Simulation summary

BaSrMnTeO6 (F-43m) by MACE-MPA-0 (machine-learned potential) (remark: not the ground state; doubtful: the cell and its end members may not have kept one structure) → mixing energy relative to Ba2MnTeO6 and Sr2MnTeO6 in the Fm-3m structure 3.650 meV atom⁻¹